First-principles data

r2SCAN+rVV10 predicts that SiF4 on CH3-terminated Si(111), all top-layer Si dangling bonds capped by CH3 (molecularly adsorbed at 0.87 per nm²) has a deformation energy of the surface of 0.00 eV, a deformation energy of the adsorbate of 0.00 eV, an interaction energy of the deformed adsorbate and surface of -0.22 eV, a nonlocal dispersion term of the adsorption energy of -0.13 eV, a zero-point energy change on adsorption of 0.01 eV and a highest harmonic wavenumber of the adsorbate of 1021 cm-1. r2SCAN+rVV10 gives NMe3 adsorbed on amorphous HfO2 with 6.7 OH per nm² (molecularly adsorbed at 0.84 per nm²) (remark: one small patch, and a learned potential made the glass) a deformation energy of the surface of 0.27 eV, a deformation energy of the adsorbate of 0.05 eV, an interaction energy of the deformed adsorbate and surface of -1.54 eV and a nonlocal dispersion term of the adsorption energy of -0.47 eV. r2SCAN+rVV10 gives NF3 on Si-CH3-terminated α-cristobalite SiO2(101) (4.9 Si-CH3 per nm²) (molecularly adsorbed at 0.61 per nm²) (remark: at best metastable, as a reacted form is lower in r2SCAN+rVV10) a deformation energy of the surface of 0.02 eV, a deformation energy of the adsorbate of 0.00 eV, an interaction energy of the deformed adsorbate and surface of -0.22 eV, a nonlocal dispersion term of the adsorption energy of -0.15 eV, a zero-point energy change on adsorption of 0.02 eV and a highest harmonic wavenumber of the adsorbate of 1037 cm-1. r2SCAN+rVV10 predicts that ethylenediamine adsorbed on hydroxylated α-Al2O3(0001), with 15.3 bridging OH per nm² (coverage 0.73 per nm², intact) has a deformation energy of the surface of 0.09 eV, a deformation energy of the adsorbate of 0.02 eV, an interaction energy of the deformed adsorbate and surface of -1.00 eV and a nonlocal dispersion term of the adsorption energy of -0.28 eV.